crystal	case	method	Fe–Cl Wiberg bond index	lowest Fe–O(H2O) WBI	highest WBI among the Fe–H2O bonds
aqueous [FeCl2(H2O)4]⁺	octahedral, sextet	ωB97M-V/SMD//B3LYP-D4 with no outer waters	0.58	0.17	0.22